Calculated properties

With r²SCAN, we obtain for α-Na2PtO3 a mass per unit volume of 7.16 g/cc, an energy above the lowest-energy combination of other phases of 6 meV/atom and an E_coh per atom of 4.06 eV atom⁻¹.

With r2SCAN+rVV10, we obtain for the barium magnesium chloride Ba2MgCl6 [P21/c] a mass per unit volume of 3.44 g/cc, an energy above the lowest-energy combination of other phases of 6 meV/atom and an E_coh per atom of 4.33 eV atom⁻¹.

Calculations on carrollite (copper cobalt sulfide) with r2SCAN+rVV10 yield a mass per unit volume of 4.96 g/cc, an energy above the lowest-energy combination of other phases of -45 meV/atom, an E_coh per atom of 4.31 eV atom⁻¹ and a density of states at the Fermi level of 0.57 per eV per atom. Measurements on it find a density of 4.85 g/cm³ (carrollite, mineral, given as specific gravity).

Calculations on the lithium manganese tin oxide Li2MnSn3O8 [P21/c] with r2SCAN+U yield a mass per unit volume of 5.30 g/cc and an energy above the lowest-energy combination of other phases of 68 meV/atom.